First-principles data

## fluorinated m-HfO$_2$($\bar{1}$11) slab with 18.3 F atoms per nm² of surface, C atom (bonded to H and 2 C; one of 3 alike) of intact adsorbed pyridine, coverage 0.76 × 10¹⁴ cm⁻²
PBEsol ΔSCF on r2SCAN+rVV10 geometries results
remark: not checked against measurements; the surface is metastable, as it has a lower form; a bond of the surface opens
core-level C 1s binding-energy shift relative to C bonded to H and 2 C in gaseous pyridine, a mean over 3 such atoms: 0.53 eV

## SiO$_2$(10$\bar{1}$0) (α-quartz) hydroxylated with 7.6 vicinal silanols per nm², C atom (bonded to 3 H and Al; C-Al 1.96 Å) of intact adsorbed AlMe2Cl, coverage 0.76 × 10¹⁴ cm⁻²
HSE06 ΔSCF on r2SCAN+rVV10 geometries results
remark: not checked against measurements
C 1s CLS (reference: C bonded to 3 H and Al in AlMe2Cl gas): -0.97 eV

## alpha-Al2O3 (space group R-3c), C on O's site next to Mg on Al's site, charge +1, atom: C with 2 O at 1.55 to 1.59 Å, 2 Al at 2.02 to 2.06 Å and 1 Mg at 2.13 Å, part of the defect
PBEsol ΔSCF on r2SCAN geometries results
remark: such values missed their lab check; less sure, as charge may have moved towards the hole
C 1s core-level binding energy shift relative to substitutional C on the Al site in charge state +1: -5.19 eV

## hydroxylated hexagonal La2O3(0001), with 10.0 OH per nm², C atom (bonded to 3 F and C; one of 2 alike) of intact adsorbed hexafluoroacetylacetone (enol), coverage 0.83 per nm²
PBEsol ΔSCF on r2SCAN+rVV10 geometries results
remark: not checked against measurements; one of several forms of this termination; the surface is metastable, as it has a lower form; a bond of the surface opens; a little less sure, as it converged slowly
C 1s chemical shift relative to C bonded to 3 F and C in gas-phase Hhfac, mean of 2 such atoms: -3.20 eV

## SiO$_2$ layer on the 4H-SiC(1$\bar{1}$00) surface, C atom (bonded to 4 Si at 1.85 to 2.14 Å; 3.0 Å from the defect's centre; 3.8 Å into the 4H-SiC from the interface) at a C vacancy (charge -2; 5.6 Å into the 4H-SiC from the interface) in a stack
r2SCAN ΔSCF on HSE06 geometries results
remark: atoms' shifts narrowly missed their lab check; one small model of the interface
XPS binding-energy shift of C 1s from the same atom's defect-free value: -1.46 eV

## clean Rh(111), C atom (bonded to 3 H and N; one of 6 alike) of intact adsorbed ZrCp(NMe2)3, coverage 1.01 × 10¹⁴ cm⁻²
RPBE ΔSCF on r2SCAN+rVV10 geometries results
remark: not checked against measurements
C 1s binding energy plus the adsorbate-free surface's work function, minus the 1s binding energy of C bonded to 3 H and N in gas-phase ZrCp(NMe2)3: -0.40 eV

## 4H-SiC, Ge–F defect pair (GeSi–FC), 4H polytype, charge +3, on the C site with 4 Si at 1.88 to 1.90 Å and the Si site with 4 C at 1.89 to 1.90 Å, atom: C with 3 Si at 1.88 to 1.93 Å and 1 Ge at 1.89 Å, 1.9 Å from the defect
r2SCAN ΔSCF results
remark: such values missed their lab check
C 1s XPS chemical shift vs. the equivalent site in the defect-free crystal: 1.53 eV
C 1s core-level binding energy shift relative to the average over C sites in the perfect crystal: 1.55 eV
C 1s initial-state CLS vs. the equivalent site in defect-free bulk: 1.66 eV
final-state contribution to the C 1s core-level shift relative to the same site in the perfect crystal: -0.13 eV

## gaseous tetrahydrofuran (THF), C atom (bonded to 2 H, O and C; one of 2 alike), isolated gas-phase molecule
CCSD(T) with a fixed core hole on r2SCAN+rVV10 geometries results
C 1s binding energy shift relative to C bonded to 4 H in gas-phase CH$_4$: 1.09 eV

## bare Cu(111), C atom (bonded to 2 H, C and In) of intact adsorbed (3-dimethylaminopropyl)dimethylindium, coverage 1.14 per nm²
r2SCAN ΔSCF on r2SCAN+rVV10 geometries results
remark: not checked against measurements; partly dissociated, with a bond stretched by over 18%; at best metastable, as a reacted form is lower
core-level C 1s binding-energy shift (relative to C bonded to 2 H, C and In in gaseous InMe2(dmp), after adding the adsorbate-free surface's work function): -0.99 eV
initial-state part of the C 1s shift (relative to C bonded to 2 H, C and In in gaseous InMe2(dmp), after adding the adsorbate-free surface's work function): 1.12 eV
final-state (screening) part of the C 1s shift (relative to C bonded to 2 H, C and In in gaseous InMe2(dmp), after adding the adsorbate-free surface's work function): -2.11 eV

## clean Mo(110), C atom (bonded to 3 H and N) of intact adsorbed HNEtMe, coverage 0.89 × 10¹⁴ cm⁻²
RPBE ΔSCF on r2SCAN+rVV10 geometries results
remark: not checked against measurements
core-level C 1s binding-energy shift (relative to C bonded to 3 H and N in gaseous HNEtMe, after adding the adsorbate-free surface's work function): -1.00 eV

## hydroxylated anatase TiO$_2$ (001) facet with 4.7 singly coordinated OH groups per nm², C atom (in C12H30N3Ti; bonded to 2 H, N and C; one of 6 alike) of the adsorbed product of the step O-H* + Ti(NEt2)4 → O-Ti(NEt2)3* + HNEt2, coverage 0.78 × 10¹⁴ cm⁻²
PBEsol ΔSCF on r2SCAN+rVV10 geometries results
remark: not checked against measurements; the real surface's full reconstruction is left out; the product may have lower forms
core-level C 1s binding-energy shift (relative to C bonded to 2 H, N and C in gaseous Ti(NEt2)4): -0.04 eV

## H-terminated Si$_{0.5}$Ge$_{0.5}$(100)-(2×1) (one H per dimer atom), C atom (in C6H18HfN3; bonded to 3 H and N; one of 6 alike) of the adsorbed product of the step Si-H* + Hf(NMe2)4 → Si-Hf(NMe2)3* + HNMe2, coverage 0.82 × 10¹⁴ cm⁻²
r2SCAN ΔSCF on r2SCAN+rVV10 geometries results
remark: not checked against measurements; one random arrangement of the alloy; the product may have lower forms
carbon 1s core-electron binding-energy shift relative to C bonded to 3 H and N in gaseous Hf(NMe2)4, averaged over 8 such atoms: -0.11 eV
initial state contribution to the C 1s XPS shift relative to C bonded to 3 H and N in Hf(NMe2)4 vapour, mean of 8 such atoms: 0.93 eV
screening (final-state) component of the C 1s XPS shift relative to the 8-atom average for C bonded to 3 H and N in free Hf[N(CH3)2]4 molecules: -1.04 eV

## ZrO$_2$($\bar{1}$11) (monoclinic, hydroxylated, bridging OH at 4.5 nm⁻²), C atom (bonded to 2 H and 2 C) of intact adsorbed Si(nPr)(OMe)3, coverage 0.75 × 10¹⁴ cm⁻²
PBEsol ΔSCF on r2SCAN+rVV10 geometries results
remark: not checked against measurements; a bond of the surface opens
core-level C 1s binding-energy shift (relative to C bonded to 2 H and 2 C in gaseous Si(nPr)(OMe)3): -0.41 eV

## bare RuAl(110), C atom (bonded to 3 H and C) of intact adsorbed EtNH2, coverage 1.00 per nm²
RPBE ΔSCF on r2SCAN+rVV10 geometries results
remark: not checked against measurements
core-level C 1s binding-energy shift (relative to C bonded to 3 H and C in gaseous EtNH2, after adding the adsorbate-free surface's work function): -1.08 eV

## clean W(110), C atom (in C5H5Co; bonded to H, 2 C and Co; one of 5 alike) of the adsorbed product of the step CoCp2 → Co(C5H5)* + C5H5*, coverage 0.88 × 10¹⁴ cm⁻²
r2SCAN ΔSCF on r2SCAN+rVV10 geometries results
remark: not checked against measurements; the product may have lower forms
C 1s BE shift from C with 4 bonded H neighbors in CH$_4$ vapor (WF of the adsorbate-free surface added): -1.45 eV
C 1s binding-energy shift excluding final-state relaxation, with the pre-adsorption surface work function added (reference: C bonded to 4 H in gas-phase CH$_4$): 2.31 eV
final-state (FS) term of the C 1s CLS (ref. C bound to 4 H in CH$_4$ gas, adsorbate-free surface WF added): -3.76 eV

## clean Ru(0001), C atom (bonded to H, O and 2 C; C-O 1.43 Å, C-C 1.51 to 1.52 Å; one of 3 alike) of intact adsorbed Hf(OiPr)4, coverage 0.63 × 10¹⁴ cm⁻²
r2SCAN ΔSCF on r2SCAN+rVV10 geometries results
remark: not checked against measurements
core-level C 1s binding-energy shift (relative to C bonded to H, O and 2 C in gaseous Hf(OiPr)4, after adding the adsorbate-free surface's work function): -0.46 eV
initial-state part of the C 1s shift (relative to C bonded to H, O and 2 C in gaseous Hf(OiPr)4, after adding the adsorbate-free surface's work function): 1.53 eV
final-state (screening) part of the C 1s shift (relative to C bonded to H, O and 2 C in gaseous Hf(OiPr)4, after adding the adsorbate-free surface's work function): -1.99 eV

## GaAs(110), with one OH on each top Ga and one H on each top As, C atom (in C2H6Al; bonded to 3 H and Al; one of 2 alike) of the adsorbed product of the step O-H* + AlMe3 → O-AlMe2* + CH4, coverage 0.74 per nm²
HSE06 ΔSCF on r2SCAN+rVV10 geometries results
remark: not checked against measurements; the surface is metastable, as it has a lower form; the product may have lower forms
C 1s core-level shift with respect to C bound to 3 H and Al in gaseous TMA: -1.93 eV

## clean Ti(0001), C atom (in C4H10NSi; bonded to 3 H and N; one of 2 alike) of reacted SiMe2(NMe2)2 (split into C4H10NSi (on Ti), 2 × H (on Ti) and C2H6N (on Ti)), coverage 0.84 × 10¹⁴ cm⁻²
r2SCAN ΔSCF on r2SCAN+rVV10 geometries results
remark: not checked against measurements; other products may be lower; the hole is probably overscreened in this small cell; a charge-transfer final state, so the main line may lie higher
vacuum-referenced C 1s binding-energy shift (work function of the adsorbate-free surface added) vs. gas-phase SiMe2(NMe2)2 (C bonded to 3 H and N): -0.39 eV
final-state (screening) part of the C 1s shift (relative to C bonded to 3 H and N in gaseous SiMe2(NMe2)2, after adding the adsorbate-free surface's work function): -1.82 eV

## clean Si(100)-p(2×2) surface with asymmetric dimers, C atom (bonded to H and 2 C; one of 3 alike) of intact adsorbed pyridine, coverage 0.85 × 10¹⁴ cm⁻²
r2SCAN ΔSCF on r2SCAN+rVV10 geometries results
remark: not checked against measurements; less sure, as electrons probably drifted into a level that the hole pulls down
core-level C 1s binding-energy shift relative to C bonded to H and 2 C in gaseous pyridine, a mean over 3 such atoms: -0.31 eV
final-state (screening) part of the C 1s shift (relative to C bonded to H and 2 C in gaseous pyridine, a mean over 3 such atoms): -2.16 eV

## β-Si3N4(0001) with 6.0 OH and 6.0 NH per nm², C atom (in C12H33HfN4; bonded to 3 H and C; one of 4 alike) of reacted Hf(NEtMe)4 (turned into C12H33HfN4 (with H from the slab, on O)), coverage 0.67 per nm²
PBEsol ΔSCF on r2SCAN+rVV10 geometries results
remark: not checked against measurements; the surface is metastable, as it has a lower form; other products may be lower
C 1s BE shift referenced to C attached to 3 H and one C in TEMAHf vapor: 0.31 eV

## clean Ge(100)-p(2×2) surface with asymmetric dimers, C atom (bonded to H, C and N; C-C 1.36 Å, C-N 1.38 Å) of intact adsorbed pyrrole, coverage 0.78 × 10¹⁴ cm⁻²
HSE06 ΔSCF on r2SCAN+rVV10 geometries results
remark: not checked against measurements; less sure, as electrons probably drifted into a level that the hole pulls down
core-level C 1s binding-energy shift (relative to C bonded to H, N and C in gaseous pyrrole): -0.39 eV

## pristine AlN (10$\bar{1}$0) facet, C atom (in CH3; bonded to 3 H, and to Al of the surface) of reacted AlMe2(OiPr) (split into C4H10AlO (on Al and N) and CH3 (on Al)), coverage 0.59 × 10¹⁴ cm⁻²
PBEsol ΔSCF on r2SCAN+rVV10 geometries results
remark: not checked against measurements; other products may be lower
chemical shift of the carbon 1s binding energy relative to carbon bound to 3 H and Al in dimethylaluminium isopropoxide vapour: -1.84 eV

## pristine InP (110) facet, C atom (in C6H18N3Ti; bonded to 3 H and N; one of 6 alike) of the adsorbed product of the step Ti(NMe2)4 → Ti(NMe2)3* + NMe2*, coverage 0.68 × 10¹⁴ cm⁻²
PBEsol ΔSCF on r2SCAN+rVV10 geometries results
remark: not checked against measurements; the product may have lower forms
ΔBE(C 1s) referenced to C with 3 H neighbors and one N neighbor in gaseous Ti(NMe2)4, 8-atom average: -0.16 eV

## hydrogen-free diamond(100) (2×1) symmetric-dimer surface, C atom (bonded to H and 2 C, and to C of the surface) of intact adsorbed acetylacetone (enol), coverage 0.99 × 10¹⁴ cm⁻²
HSE06 ΔSCF on r2SCAN+rVV10 geometries results
remark: not checked against measurements; at best metastable, as a reacted form is lower
C 1s binding energy shift relative to C bonded to H and 2 C in gas-phase acetylacetone: 0.19 eV

## bare NiSi(010), in the setting Pnma, whose b is the shortest axis, C atom (bonded to 3 H and C; one of 4 alike) of intact adsorbed Zr(NEtMe)4, coverage 0.44 per nm²
RPBE ΔSCF on r2SCAN+rVV10 geometries results
remark: not checked against measurements; the thin slab distorts; the surface is metastable, as it has a lower form; partly dissociated, with a bond stretched by over 18%
core-level C 1s binding-energy shift (relative to C bonded to 3 H and C in gaseous Zr(NEtMe)4, after adding the adsorbate-free surface's work function): -0.86 eV

## gaseous trimethylamine (NMe3), C atom (bonded to 3 H and N; one of 3 alike), isolated gas-phase molecule
all-electron r2SCAN ΔSCF on r2SCAN+rVV10 geometries results
C 1s binding energy shift relative to C bonded to 4 H in gas-phase CH$_4$: 0.42 eV

## fluorinated wurtzite ZnO(10-10), with 11.9 F per nm², C atom (bonded to 3 H and Si; one of 2 alike) of intact adsorbed SiMe2(NMe2)2, coverage 0.75 per nm²
HSE06 ΔSCF on r2SCAN+rVV10 geometries results
remark: not checked against measurements; the surface is metastable, as it has a lower form; a bond of the surface opens
change in C 1s binding energy from that of C bonded to one Si and 3 H in bis(dimethylamino)dimethylsilane vapour: 1.49 eV

## distorted, bare (100) slab of cubic TaN, C atom (bonded to 2 H, C and Al) of intact adsorbed AlEt3, coverage 0.65 × 10¹⁴ cm⁻²
RPBE ΔSCF on r2SCAN+rVV10 geometries results
remark: not checked against measurements; the thin slab distorts; the surface is metastable, as it has a lower form; the slab is probably too thin, so it may be 0.4 eV off; the hole is probably overscreened in this small cell
core-level C 1s binding-energy shift (relative to C bonded to 2 H, C and Al in gaseous AlEt3, after adding the adsorbate-free surface's work function): -1.58 eV

## GaN(10-10), with one NH2 on each top Ga and one H on each top N, C atom (in C5H7O2, which has no bond to the surface; bonded to O and 2 C; one of 2 alike) of reacted acetylacetone (enol) (split into C5H7O2 (with no bond to the surface) and H (on N)), coverage 1.01 per nm²
PBEsol ΔSCF on r2SCAN+rVV10 geometries results
remark: not checked against measurements; other products may be lower
carbon 1s core-level binding-energy shift relative to C bonded to O and 2 C in gaseous Hacac, C-O 1.25 Å, C-C 1.43 to 1.50 Å: -2.11 eV

## a-Si$_2$N$_2$O carrying 1.7 NH$_2$, 3.4 OH and 3.4 NH groups per square nanometre, C atom (in CF2; bonded to 2 F, and to N and Si of the surface) of reacted CF2 (inserted into a surface Si-N bond), coverage 0.85 × 10¹⁴ cm⁻²
r2SCAN ΔSCF on r2SCAN+rVV10 geometries results
remark: not checked against measurements; one small patch, and a learned potential made the glass; the surface is metastable, as it has a lower form; other products may be lower
C 1s binding energy shift relative to C bonded to 2 F in gas-phase CF$_2$: -4.22 eV
initial-state C 1s chemical shift referenced to C bonded to 2 F atoms in the free CF$_2$ molecule: -1.10 eV
C 1s core-level shift minus its initial-state part, relative to C bonded to 2 F in gas-phase CF$_2$: -3.12 eV

## bare zinc-blende ZnS(110), C atom (bonded to H, N and C; one of 2 alike) of intact adsorbed pyridine, coverage 0.82 × 10¹⁴ cm⁻²
PBEsol ΔSCF on r2SCAN+rVV10 geometries results
remark: not checked against measurements; less sure, as electrons probably drifted into a level that the hole pulls down
core-level C 1s binding-energy shift relative to C bonded to H, N and C in gaseous pyridine: 0.10 eV

## pristine InAs (110) facet, C atom (in C2H6In; bonded to 3 H and In; one of 2 alike) of the adsorbed product of the step InMe3 → InMe2* + Me*, coverage 0.64 × 10¹⁴ cm⁻²
HSE06 ΔSCF on r2SCAN+rVV10 geometries results
remark: not checked against measurements; the product may have lower forms
E$_B$(C 1s) − E$_B$(C 1s, C bonded to 3 H and In in gas-phase InMe3): -0.86 eV